Q: What does r2SCAN-L give for Al2SnZr5 (space group Fmmm, no. 69)?
A: The electronic DOS in a window of about ±0.4 eV centered on the Fermi energy is 1.183 states/eV per atom.

Task: estimate the GGA-PBEsol result for Ta5W3 (space group P4/mmm, no. 123).
Answer: electronic DOS in a window of about ±0.4 eV centered on the Fermi energy 0.887 states/eV per atom